Calculated properties

ordered Al$_{0.25}$In$_{0.75}$N in P3m1 by RPBE (remark: doubtful: it includes the strain energy of another functional's geometry) => mixing energy relative to AlN and InN in the P63mc structure 101.2 meV atom⁻¹
ordered Al$_{0.5}$In$_{0.5}$N in P3m1 by PBE+D3(BJ) (remark: doubtful: the cell and its end members may not have kept one structure) => mixing energy relative to AlN and InN in the P63mc structure 137.7 meV atom⁻¹